First-principles data

Compound & Symmetry & Case & Functional & Mean density of states in a window of roughly ±0.2 eV centred on E$_F$ [states/eV per atom] \\
\hline
Pd$_2$MgCu$_3$ & P4/mmm & using the Pd$_2$AgCu$_3$ cell parameters & BEEF-vdW & 0.345 \\